Formula  Symmetry  System  Method  Volume [Å³ per atom]
MgCdHgSe₃  P3m1  -  PET-OMat-S (machine-learned potential)  29.2
K₃W₄O₁₂  Im3̄m  external pressure of 4 GPa  MACE-MPA-0 (machine-learned potential)  13.0